{"compound": "GaP", "system": "substitutional oxygen on the phosphorus site (OP), net charge +1 e", "method": "hybrid DFT (HSE06)", "distance from O to Ga (the 3 nearest Ga) [Å]": 2.02, "stretching force constant between O and Ga (the 3 nearest Ga) [eV/Å²]": 3.5, "distance from O to Ga (the 4th nearest Ga) [Å]": 3.23, "stretching force constant between O and Ga (the 4th nearest Ga) [eV/Å²]": -1.0}